Simulation summary

1. IrNi4Pt5 in No. 123: DFT (r2SCAN) absorption cross section per unit volume of a small sphere in water from 400 to 700 nm 12 μm²/μm³, absorption cross section per unit volume of a small sphere in water from 700 to 1350 nm 2.5 μm²/μm³